crystal, space group, system, theory, result, expt.
chalcopyrite ZnSiSb2, -, "temperature: 600, bands: hse06, carriers: holes, doping: 19", "AMSET without the carriers' screening of phonons (r2SCAN's bands fitted to HSE06's, with spin-orbit coupling)", polar optical phonon scattering rate of holes in the pure crystal at 600 K 9.0 per ps; AMSET thermopower at 600 K for 10¹⁹ cm⁻³ hole doping 314 μV K⁻¹, -
AgCuMgGeTe4, No. 82, -, r2SCAN, V/N 30.1 Å^3/atom, -
parsonsite (Pb2UO2(PO4)2), -, -, HSE06, calculated Eg (direct) 3.86 eV; crystal density 6.10 g/cm³; ΔE vs. competing phases -48 meV/atom, density = 6.29 g/cm³ (anhydrous form of parsonsite)
NbSbO5, P-1, -, HSE06, calculated Eg (direct) 4.37 eV; calculated band gap in the presence of spin-orbit coupling 4.23 eV; crystal density 5.90 g/cm³; ΔE vs. competing phases -20 meV/atom, -